First-principles data

We ran HSE06 on Ti on Al's site in YAl3N4 [Cm] (an ordered alloy, on the 2a site with 4 N neighbours at a mean 1.95 Å) and found that its nearest-neighbour Ti–N distance, charge state +1 is 1.84 Å, its distance of the Ti atom from the lattice site, charge +1 is 0.09 Å, its nearest-neighbour Ti–N distance, charge state 0 is 1.97 Å and its distance of the Ti atom from the lattice site, charge 0 is 0.11 Å.
We ran DD-RSH-CAM on a Ti dopant on a Sc site in ScAl7N8 [Cm] (alloy with ordered site occupancies) and found that its nearest-neighbour Ti–N distance, charge state +1 is 1.89 Å, its distance of the Ti atom from the lattice site, charge +1 is 0.02 Å, its nearest-neighbour Ti–N distance, charge state 0 is 1.97 Å, its distance of the Ti atom from the lattice site, charge 0 is 0.04 Å, its nearest-neighbour Ti–N distance, charge state -1 is 2.07 Å and its distance of the Ti atom from the lattice site, charge -1 is 0.09 Å.
When interstitial Ti in β-Si3N4 [P63/m] is calculated with HSE06, the nearest-neighbour Ti–N distance, charge state +2 is 2.38 Å, the nearest-neighbour Ti–N distance, charge state +1 is 2.43 Å, the nearest-neighbour Ti–N distance, charge state 0 is 2.44 Å, the nearest-neighbour Ti–N distance, charge state -1 is 2.47 Å and the nearest-neighbour Ti–N distance, charge state -4 is 1.96 Å.
We ran DD-RSH-CAM on a Ti dopant on a B site in boron nitride [F-43m] and found that its nearest-neighbour Ti–N distance, charge state +1 is 1.79 Å, its distance of the Ti atom from the lattice site, charge +1 is 0.02 Å, its nearest-neighbour Ti–N distance, charge state 0 is 1.83 Å, its distance of the Ti atom from the lattice site, charge 0 is 0.02 Å, its nearest-neighbour Ti–N distance, charge state -1 is 1.88 Å and its distance of the Ti atom from the lattice site, charge -1 is 0.01 Å.